Calculated properties

At the DFT (r2SCAN) level, an O vacancy near the interface of orthorhombic Hf0.5Zr0.5O2(100) on amorphous SiO2 (4.4 Å into the amorphous SiO2 from interface 1, at a site bonded to 2 Si) (remark: one site in one model; a metastable level in HSE06; not converged with the cell's size; the same calculation in HSE06 missed its lab check) shows a defect charge transition energy (+2/+1) above the valence band edge of orthorhombic Hf0.5Zr0.5O2 of 3.39 eV.